Simulation summary

[r2SCAN+rVV10] Ru₂AlP(100) surface [Cmcm], 6.1 Å film: surface energy = 2.4 J/m²